Simulation summary

IGZO (space group P2/m), F-W pair (F_i–W_In), Ga and Zn ordered in rows, charge +1, spin 1/2, on the In site with 6 O at a mean 2.19 Å, about Cs symmetry, nucleus: W with 6 O at 1.74 to 2.08 Å, part of the defect and with the most spin
functional: DD-PBE0 on HSE06 geometries
remark: transition-metal guests' couplings missed their lab check; sensitive to the k-mesh; much of the isotropic part may be the PAW potential's error; the PAW potential made test molecules' isotropic parts too large; the orbital term is left out, and may be large; the isotropic part lacks core polarization
isotropic ¹⁸³W hyperfine coupling a: -168 MHz

ordered Hf0.5Zr0.5O2 (space group Pc), H-W pair (H_i–W_Hf), polar orthorhombic phase, Hf and Zr in alternate (001) planes, charge -2, spin 1/2, about C1 symmetry, nucleus: W with 1 H at 1.71 Å, 6 O at 2.06 to 2.29 Å and 1 Zr at 2.91 Å, part of the defect and with the most spin
functional: DD-PBE0 on HSE06 geometries
remark: transition-metal guests' couplings missed their lab check; much of the isotropic part may be the PAW potential's error; the PAW potential made test molecules' isotropic parts too large; the orbital term is left out, and may be large; the isotropic part lacks core polarization
isotropic ¹⁸³W hyperfine coupling a: -152 MHz

wurtzite AlN (space group P63mc), W on Al's site, charge +1, spin 1, about C3v symmetry, nucleus: W with 5 N at 1.97 to 2.72 Å, part of the defect and with the most spin
functional: HSE06 hybrid DFT
remark: transition-metal guests' couplings missed their lab check; much of the isotropic part may be the PAW potential's error; the PAW potential made test molecules' isotropic parts too large; the orbital term is left out, and may be large; the isotropic part lacks core polarization; in a test radical the isotropic part was over 25% off the all-electron value
isotropic ¹⁸³W hyperfine coupling a: -131 MHz